hexagonal Zn3Co2Sr in P6/mmm by r²SCAN → net magnetic moment μ 0.0 μ_B/atom
orthorhombic PaMnLiS4 in Imma by r²SCAN → net magnetic moment μ 0.0 μ_B/atom